InAlNSb (space group P3m1)
functional: r²SCAN+D3(BJ)
remark: doubtful
average Fermi velocity: 4.495 10⁵ m/s

HfRu5Al4 (space group P4/mmm), at 5 GPa
functional: DFT-r2SCAN
lattice constant a: 3.037 angstrom
c: 14.88 angstrom
mass density: 9.580 g/cm^3
mean nearest-neighbour (NN) spacing: 2.601 angstrom
mean distance d_avg of the 8 nearest atoms from the Hf site: 2.696 angstrom

H6RhY (space group R-3m), uniaxial strain ∥ [0001]: -2%
functional: DFT-r2SCAN
E(ε) − E(0): 1.329 meV atom⁻¹
longitudinal stress in uniaxial tension (+) or compression (−): -2.364 GPa

W3S2Se2Te2 (space group P3m1), at 0.5 GPa
functional: HSE06+D3
lattice constant a: 3.290 angstrom
c: 20.21 angstrom
mass density: 9.016 g/cm^3
mean nearest-neighbour (NN) spacing: 2.506 angstrom
minimum first-shell distance around W: 2.407 angstrom
longest W bond length in the first coordination shell: 2.688 angstrom

UV2 (space group Fd-3m), uniaxial strain ∥ [001]: +4.5%
functional: DFT-HSE06
volume per atom: 16 Å³/atom

SSe5Sn5Te4 (space group P3m1), (0001) plane strained biaxially by -2%
functional: r²SCAN+D3(BJ)
lattice constant a: 3.839 angstrom
c: 32.59 angstrom
mass density: 6.110 g/cm^3
mean nearest-neighbour (NN) spacing: 2.766 angstrom
minimum first-shell distance around Te: 2.890 angstrom
longest Te bond length in the first coordination shell: 2.898 angstrom

In3Te4 (space group R-3m), uniaxial strain ∥ [1-100]: +0.8%
functional: HSE06+D3(BJ)
theoretical energy gap: 0.0 eV

Hg3Ni2Zr (space group P6/mmm)
functional: DFT (LDA)
remark: doubtful: it includes the strain energy of another functional's geometry
ΔHf: 0.2 eV atom⁻¹

NbS2Se2V (space group P-3m1)
functional: rVV10
frequency of the lowest Γ-point optical mode (negative values denote imaginary frequencies): 30.53 1/cm

MgPd5Zn2 (space group I4/mmm)
functional: DFT-PBEsol
frequency of the lowest Γ-point optical mode (negative values denote imaginary frequencies): 113.7 1/cm

VCr7 (space group I4/mmm), at 6 GPa
functional: DFT-HSE06
bulk modulus B: 311 GPa

Ge2NiY6 (space group P-62m), (10-10) plane strained biaxially by +1%
functional: DFT (LDA)
N(E) within ~0.2 eV of EF: 1.405 states/eV per atom

AuBa2CoN2 (space group Pmmm)
functional: TASK
total magnetic moment per atom: 0.0 Bohr magnetons per atom

Co2Ni5Sn (space group I4/mmm)
functional: DFT-PBEsol
N(E) within ~0.2 eV of EF: 1.016 states/eV per atom
spin polarization near the Fermi level: -50.95 %
shear modulus (VRH average): 87.46 GPa
Hill Young's modulus EH: 229.6 GPa
elastic constant C11: 283.9 GPa
elastic constant C12: 160.4 GPa

LaO6Sr2Ta (space group C2/m), (001) plane strained biaxially by -2%
functional: DFT-r2SCAN
me*: 0.77 m0

Ag6Si2Sr (space group P4/mmm)
functional: PET-OMAD-S (machine-learned potential)
shear modulus (VRH average): 30.80 GPa
Hill Young's modulus EH: 82.81 GPa
elastic constant C11: 129.7 GPa
elastic constant C12: 46.10 GPa
elastic constant C13: 84.00 GPa
elastic constant C33: 119.1 GPa